When SnGeO4 (C2/m) is calculated with GGA-PBEsol, the formation energy from the elements is -1.44 eV/atom.